{"compound": "LuMg2TaN4", "space_group": "#15", "method": "DFT (r2SCAN)", "crystal density [g/cm³]": 8.55, "E_hull (compound itself excluded from the hull) [meV atom⁻¹]": 28, "cohesive energy E_c [eV per atom]": 5.84}
{"compound": "TiVSi", "space_group": "P4/nmm", "method": "DFT (r2SCAN)", "crystal density [g/cm³]": 4.89, "cohesive energy E_c [eV per atom]": 5.39, "D(E_F) [per eV per atom]": 0.539}